Ca2AlBiO6 [P21/c, No. 14], (010) face, 5.6 Å film by r2SCAN meta-GGA -> computed band-gap energy 1.33 eV